Calculated properties

Q: What does r2SCAN give for tetragonal Sc2TiIr5B2 (P4/mbm)?
A: The E_f is -1.0 eV/atom.

Q: What does r2SCAN give for La3Pd4Zn7 (Immm)?
A: The E_f is -0.6 eV/atom.

Task: estimate the r²SCAN+rVV10 result for cubic LiEr6S8 (Fm-3m).
Answer: E_f -2.3 eV/atom

Experiment gives Gd2O3 (Ia-3) a formation enthalpy of -1819.6 kJ/mol, or -3.7718 eV/atom (298.15 K).
Q: What does r2SCAN give for rhombohedral Gd2O3 (R-3)?
A: The E_f is -3.7 eV/atom.

Q: What does r2SCAN give for Sc2OsSn (Fm-3m)?
A: The E_f is -0.5 eV/atom.

Task: estimate the HSE06 result for Ca3Al3NbSi2O14 (P321).
Answer: E_f -3.1 eV/atom

Q: What does r2SCAN give for orthorhombic LaSc4Te6 (Cmcm)?
A: The E_f is -1.5 eV/atom.

Q: What does r2SCAN give for orthorhombic MgGa2SnN4 (Pmn21)?
A: The E_f is -0.6 eV/atom.

Q: What does r2SCAN give for hexagonal Zr9Re4P (P63/mmc)?
A: The E_f is -0.5 eV/atom.

Task: estimate the r²SCAN+rVV10 result for AgSn4Se5 (I4/m).
Answer: E_f -0.4 eV/atom

Q: What does HSE06 give for AsIO5 (Cc)?
A: The E_f is -0.6 eV/atom.

Task: estimate the r2SCAN result for cubic DyNiBi (F-43m).
Answer: E_f -0.8 eV/atom

Q: What does HSEsol give for Ba2OTe (P4/nmm)?
A: The E_f is -2.4 eV/atom.

Task: estimate the r2SCAN result for cubic Li2PdAl (F-43m).
Answer: E_f -0.5 eV/atom

Task: estimate the r2SCAN result for tetragonal NdPtGa3 (I-4m2).
Answer: E_f -0.8 eV/atom

Q: What does HSE06 give for monoclinic Mg3Se2S (Cc)?
A: The E_f is -1.5 eV/atom.

Q: What does r²SCAN+rVV10 give for tetragonal La4Pt2Bi (I-42d)?
A: The E_f is -1.0 eV/atom.

Task: estimate the r2SCAN result for Ba3GaN3 (P63/m).
Answer: E_f -0.7 eV/atom

Q: What does r2SCAN give for monoclinic InSbSe (Pm)?
A: The E_f is -0.4 eV/atom.

Q: What does r2SCAN give for orthorhombic UMoC2 (Pnma)?
A: The E_f is -0.4 eV/atom.

Q: What does HSE06 give for tetragonal Zn5TeSe4 (I-4m2)?
A: The E_f is -0.8 eV/atom.

Q: What does r²SCAN+rVV10 give for Sc5Te8 (C2/m)?
A: The E_f is -1.4 eV/atom.

Q: What does r2SCAN give for Zr3NbC4 (Cmmm)?
A: The E_f is -0.9 eV/atom.

Task: estimate the r²SCAN+rVV10 result for NiHfCl6 (P-31c).
Answer: E_f -1.8 eV/atom